Computed values

Q: What does r²SCAN give for the fcc Rh(111) / about 10 Å of melt-quenched Ta2N / fcc Rh(111) junction (the lowest in energy of 3 small samples, listed from the bottom up, close-packed rows parallel, the two leads aligned) (remark: a learned potential made the glass; the film has at least partly crystallized)?
A: The mean Bader partial charge of Ta in the interlayer is 1.15 e and the mean Bader partial charge of N in the interlayer is -1.74 e.